{"formula": "β-Si3N4(0001) with 6.0 NH2 and 6.0 NH per nm²", "case": "C atom (in a molecule with no bond to the surface; bonded to H, 2 C and Hf; one of 5 alike) of intact adsorbed HfCp(NMe2)3, coverage 0.67 per nm²", "xc": "HSE06 ΔSCF on r²SCAN+rVV10 geometries", "remark": "not checked against measurements", "shift in carbon 1s binding energy from that of carbon bonded to H, 2 C and Hf in gaseous cyclopentadienyltris(dimethylamido)hafnium [eV]": -0.79}
{"formula": "wurtzite GaN", "sg": "P63mc", "case": "W on Ga's site, charge +2, spin 1/2, about Cs symmetry, nucleus: Ga with 4 N at 1.92 to 2.00 Å, 3.27 Å from the atom with the most spin, mean of 2 alike", "xc": "r²SCAN on HSE06 geometries", "⁶⁹Ga quadrupolar coupling constant CQ [MHz]": 23.6, "N↑ − N↓ in the atom's Voronoi cell [electrons]": 0.016}
{"formula": "Ir(acac)3(ads) → Ir(CH3C(O)CC(CH3)O)(acac)2(ads) + H(ads) on B-precovered Ir(211) (2.2 B/nm²)", "case": "1.82 nm² cell, acac: acetylacetonate", "xc": "optB88-vdW//rev-vdW-DF2", "remark": "the same calculation in rev-vdW-DF2 missed its lab check on clean surfaces' barriers", "activation barrier relative to the adsorbed reactant [eV]": 1.13, "ETS − E(gas-phase reactant) [eV]": -1.94}
{"formula": "cubic copper", "sg": "#225", "case": "substitutional Mn-Ti pair (both on Cu sites), 108 atoms in the defect-free supercell", "xc": "DFT-r2SCAN", "pair separation r(Mn–Ti) for the most stable structure identified [Å]": 3.56}